DFT results

thallium bismuth telluride (TlBiTe2) [R-3m] by r2SCAN+rVV10 -> mean atoms-in-molecules (AIM) charge on Tl 0.45 e, mean atoms-in-molecules (AIM) charge on Bi 0.82 e, mean atoms-in-molecules (AIM) charge on Te -0.63 e
SrCaMg2Bi4 [I4mm] by r2SCAN+rVV10 -> mean atoms-in-molecules (AIM) charge on Sr 1.39 e, mean atoms-in-molecules (AIM) charge on Ca 1.41 e, mean atoms-in-molecules (AIM) charge on Mg 1.50 e, mean atoms-in-molecules (AIM) charge on Bi -1.45 e
IrPd2Al2 [Cmmm] by r2SCAN meta-GGA -> mean atoms-in-molecules (AIM) charge on Ir -2.37 e, mean atoms-in-molecules (AIM) charge on Pd -0.99 e, mean atoms-in-molecules (AIM) charge on Al 2.18 e
C6H16Cl6N4O4Re [P-1] by r2SCAN+rVV10 -> mean atoms-in-molecules (AIM) charge on N -1.34 e, mean atoms-in-molecules (AIM) charge on H 0.50 e, mean atoms-in-molecules (AIM) charge on Re 1.83 e, mean atoms-in-molecules (AIM) charge on C 0.68 e, mean atoms-in-molecules (AIM) charge on O -1.24 e, mean atoms-in-molecules (AIM) charge on Cl -0.58 e
Ba2GaSb2 [C2/m] by r2SCAN+rVV10 -> mean atoms-in-molecules (AIM) charge on Ba 1.25 e, mean atoms-in-molecules (AIM) charge on Ga -0.17 e, mean atoms-in-molecules (AIM) charge on Sb -1.17 e
In2NpSbO8 [Cmmm] by r2SCAN meta-GGA -> mean atoms-in-molecules (AIM) charge on In 2.04 e, mean atoms-in-molecules (AIM) charge on Np 2.73 e, mean atoms-in-molecules (AIM) charge on Sb 3.08 e, mean atoms-in-molecules (AIM) charge on O -1.24 e
Y2ScZnC [P4/mmm] by r2SCAN meta-GGA -> mean atoms-in-molecules (AIM) charge on Y 1.58 e, mean atoms-in-molecules (AIM) charge on Sc 1.45 e, mean atoms-in-molecules (AIM) charge on Zn -2.18 e, mean atoms-in-molecules (AIM) charge on C -2.42 e
gadolinium orthogallate (GdGaO3) [R-3c] by r2SCAN meta-GGA -> mean atoms-in-molecules (AIM) charge on Gd 2.16 e, mean atoms-in-molecules (AIM) charge on Ga 2.01 e, mean atoms-in-molecules (AIM) charge on O -1.39 e
SrNi2Cu [R3m] by r2SCAN meta-GGA -> mean atoms-in-molecules (AIM) charge on Sr 1.34 e, mean atoms-in-molecules (AIM) charge on Ni -0.47 e, mean atoms-in-molecules (AIM) charge on Cu -0.41 e
Mg5Ga12Al2 [C2/m] by r2SCAN meta-GGA -> mean atoms-in-molecules (AIM) charge on Mg 1.52 e, mean atoms-in-molecules (AIM) charge on Ga -0.78 e, mean atoms-in-molecules (AIM) charge on Al 0.88 e
SrPdAuGe2 [I-4m2] by r2SCAN meta-GGA -> mean atoms-in-molecules (AIM) charge on Sr 1.43 e, mean atoms-in-molecules (AIM) charge on Pd -0.52 e, mean atoms-in-molecules (AIM) charge on Au -0.75 e, mean atoms-in-molecules (AIM) charge on Ge -0.08 e
NiPt5 [Cmmm] by r2SCAN meta-GGA -> mean atoms-in-molecules (AIM) charge on Ni 0.57 e, mean atoms-in-molecules (AIM) charge on Pt -0.11 e